First-principles data

formula & symmetry & case & theory & remark & result \\
\hline
hexagonal perovskite Ba₅Ta₄O₁₅ & - & substitutional Si impurity at the O site (site 3 of 3), 1/15 substitution & TASK & doubtful: the moment doesn't fit the electron count, so bands are partly filled on this k-mesh & total spin magnetic moment of the cell 1.509 Bohr magnetons; maximum site-projected spin moment 0.436 Bohr magnetons \\
Ba₂Ag₃Al₄Sn & P4̄m2 & neutral Ba monovacancy, supercell size: 30 atoms & HSE06 & - & electronic density of states near the Fermi level (within about 0.4 eV) 0.461 states/eV per atom \\
(110) HfPd₂Ag surface & P4/mmm & 7.2 Å thick & HSE12s & - & workfunction 4.33 eV \\
(112̄0) V₄InC₂Sb surface & P6̄m2 & 6.1 Å thick & HISS & - & workfunction 4.18 eV \\
Ti₄C₂SbP & P6̄m2 & - & PET-MAD-S 1.6 (machine-learned potential) & - & atomic volume 13.7 Å3/atom \\
Cd₂Hg₃Zn₂Te₇ & P1 & substitutional Ga impurity at the Hg site (site 3 of 3), 1/6 substitution & BEEF-vdW & doubtful: it includes the strain energy of another functional's geometry & substitutional energy -0.18 eV \\
(001) Tl₂RuCl₂Br₄ surface & C2/m & 5.8 Å thick & BLYP+SOC & - & workfunction 5.67 eV \\
(010) HCdOF surface & Pmn2₁ & 11.0 Å thick & HSE12s & doubtful: it includes the strain energy of another functional's geometry & surface energy σ 0.35 J/m2 \\
CrAsTe & Pca21 & (100) surface, 12.6 Å film & LDA & doubtful: it includes the strain energy of another functional's geometry & surface energy σ 0.87 J/m2 \\
Ba₂Au₄AgZn₃ & C222 & substitutional K impurity at the Ba site, 1/6 substitution & r2SCAN & - & substitutional energy 1.48 eV \\
NbRh2Zn & I4/mmm & - & r2SCAN & - & electronic density of states near the Fermi level (within about 0.2 eV) 0.349 states/eV per atom; mean magnitude of the group velocity on the Fermi surface 5.924 10⁵ m/s \\
Au8Ag3 & - & (100) film, about 13 Å thick ({510} on the underlying cubic axes), with Hg for the outermost Au & PBEsol & - & average nearest-neighbor distance 2.842 Å; z_max − z_min of the atomic positions 12.84 Å; nearest-neighbour distance from a substitution site to the rest of the slab 2.865 Å \\
(001) Au₄Cu₂Zn₃ surface & C2/m & 17.7 Å thick & BEEF-vdW & - & electronic density of states near the Fermi level (within about 0.2 eV) 0.287 states/eV per atom \\
Zr8C4O & P-4m2 & - & MVS & - & electronic density of states near the Fermi level (within about 0.4 eV) 0.449 states/eV per atom \\
Cd₈La₂LiZn & Pmm2 & - & PBEsol & - & electronic density of states near the Fermi level (within about 0.4 eV) 0.498 states/eV per atom \\
(010) ordered LiBr₀.₅I₀.₅ surface & Cm & 4.3 Å thick & GW (G₀W₀@PBE) & doubtful & calculated electronic band gap 8.01 eV \\